DFT results

Formula & Space group & Case & Method & Result \\
\hline
Sr2OPo & P4/nmm & +3% shear strain between [001] and [110] & HSE06 & theoretical direct band gap 2.613 eV \\
PbZrO$_3$ & P2$_1$/m & - & MACE-MPA-0 (machine-learned potential) & ΔE$_f$ -2.57 eV/atom \\